- AuSn in Pnma, (110) surface, 9.9 Å film: TASK (remark: doubtful) average DOS within approximately ±0.2 eV of the Fermi level 0.333 states/eV per atom
- Mg4Ag5Zn in P4/mmm, (110) surface, 4.6 Å film: r²SCAN+SOC average DOS within approximately ±0.2 eV of the Fermi level 0.470 states/eV per atom
- Al3CuCoRh in No. 38: DFT (PBEsol) average DOS within approximately ±0.2 eV of the Fermi level 0.513 states/eV per atom
- V5Ti(100) surface in No. 65, 4.3 Å film: r²SCAN+D3(BJ) average DOS within approximately ±0.2 eV of the Fermi level 1.084 states/eV per atom
- Ru2LaB2(010) surface in No. 70, 9.1 Å film: r2SCAN meta-GGA average DOS within approximately ±0.2 eV of the Fermi level 0.561 states/eV per atom
- CuMgBaAs2(100) surface in No. 119, 6.3 Å film: WC average DOS within approximately ±0.2 eV of the Fermi level 0.356 states/eV per atom
- RhTi2S4(001) surface in No. 12, 10.4 Å film: r2SCAN meta-GGA average DOS within approximately ±0.2 eV of the Fermi level 0.523 states/eV per atom
- Mn6Ge2P(10-10) surface in No. 189, 16.4 Å film: HSEsol average DOS within approximately ±0.2 eV of the Fermi level 0.427 states/eV per atom, spin polarization near the Fermi level -23.06 %, maximum site-projected spin moment 4.008 μB
- NiCo2Te6 in No. 162: HSE06 hybrid DFT (remark: doubtful: the k-mesh, or the interpolation on it, may be too coarse) average DOS within approximately ±0.2 eV of the Fermi level 0.312 states/eV per atom
- MnW4(100) surface in No. 87, 10.3 Å film: r2SCAN meta-GGA average DOS within approximately ±0.2 eV of the Fermi level 0.641 states/eV per atom, spin polarization near the Fermi level -0.50 %, maximum site-projected spin moment 3.652 μB
- RuB (ruthenium monoboride) in No. 109, (110) surface plane, 7.0 Å film: r²SCAN+rVV10 average DOS within approximately ±0.2 eV of the Fermi level 0.708 states/eV per atom
- La2Rh2Zn in C2/c, (001) surface, 3.8 Å film: DFT (PBEsol) average DOS within approximately ±0.2 eV of the Fermi level 0.665 states/eV per atom